Crystal, Symmetry, Case, Method, Density of states within about 0.4 eV of the Fermi level [states/eV per atom]
tetragonal Ta2Pt9Al, "P4/mmm, #123", "neutral tantalum monovacancy (V_Ta), 24 atoms/cell", BLYP, 0.467
Ir4PtCu, Amm2, -, r2SCAN, 1.168
monoclinic Ba8Pt2Pd3, "C2/m, #12", "neutral platinum-on-palladium antisite defect (Pt_Pd) (site 2 of 2), 26 atoms/cell", r²SCAN+SOC, 0.526
monoclinic RhPtPd4, "C2/m, #12", -, r²SCAN+SOC, 1.674